Calculated properties

Crystal & Case & Functional & Remark & Initial-state O 1s binding-energy shift (relative to its element's mean in the defect-free film) [eV] & Initial-state O 1s binding-energy shift (relative to the same atom without the defect) [eV] \\
\hline
non-crystalline In–Ga–Zn oxide with [In]:[Ga]:[Zn] = 2:3:1 & O atom (bonded to 2 Ga and 1 Zn; 3.03 Å from the defect) at an O vacancy holding one H (charge +1; as H on metal; the missing O was bonded to 1 In and 2 Ga; nearest metals Ga at 2.0 Å, In at 2.0 Å, Ga at 2.4 Å, Ga at 3.5 Å and Zn at 3.5 Å) & r2SCAN meta-GGA & not checked against measurements; a learned potential made the glass; without the cell's charged background, about 0.2 eV higher per unit of positive charge; with the core hole its sign may differ & -0.25 & 0.31 \\